La₃BiO₄Se₃ [Amm2] / DFT-r2SCAN / pressure coefficient of the highest-frequency mode 6.5 cm-1/GPa / mode gamma of the highest-energy phonon 1.20 / minimum mode Grüneisen parameter for frequencies at or above 50 cm-1 0.18 / bulk modulus (K) 82 GPa